DFT results

According to rVV10, Cu$_2$TeI$_6$ [R$\bar{3}$] has a G$_{VRH}$ of 8.39 GPa, a Young's modulus (Voigt–Reuss–Hill average) of 22.01 GPa, an elastic constant C$_{11}$ of 41.64 GPa, an elastic constant C$_{12}$ of 17.38 GPa, an elastic constant C$_{13}$ of 10.59 GPa and an elastic constant C$_{33}$ of 24.26 GPa. At the LDA level, Ga$_2$SbB$_2$P$_5$ [Cm] shows a V/N of 18.5 Å3/atom.